DFT results

At the DFT-PBEsol level, neutral interstitial bismuth in Ca2BiAs in P4/mmm (cell size N_atoms = 32) shows a density of states within about 0.4 eV of the Fermi energy of 0.439 states/eV per atom. According to DFT-HSE06, a hafnium substitutional on tantalum in ScTaFe4 in F-43m (1 out of 4) has a density of states within about 0.4 eV of the Fermi energy of 0.301 states/eV per atom, a DOS spin polarization near EF of 42.42 % and a highest spin magnetic moment among all atomic sites of 2.912 μB. At the TM level, a manganese substitutional on chromium in chromium gallium carbide MAX phase (1 out of 16) (remark: doubtful) shows a density of states within about 0.4 eV of the Fermi energy of 0.733 states/eV per atom, a DOS spin polarization near EF of 8.64 %, a net spin magnetization integrated over the cell of 1.794 μB and a highest spin magnetic moment among all atomic sites of 2.016 μB. According to DFT-r2SCAN, a strontium substitutional on barium (site 1 of 2) in NaBa3Ru2O9 in P-3m1 (1 out of 6) has a density of states within about 0.4 eV of the Fermi energy of 0.627 states/eV per atom.